First-principles data

Q: What does ωB97X-D3(BJ) give for gaseous SiHFBr2⁺ (doublet, cation of: dibromofluorosilane)?
A: The F Hirshfeld spin population is 0.00 and the unpaired spin population on each bromine from Hirshfeld analysis is 0.50.

Task: estimate the ωB97X-D3(BJ) result for gaseous SiOFBr⁻ (doublet, anion of: bromofluorooxosilicon).
Answer: F Hirshfeld spin population 0.06 and Br Hirshfeld spin population 0.15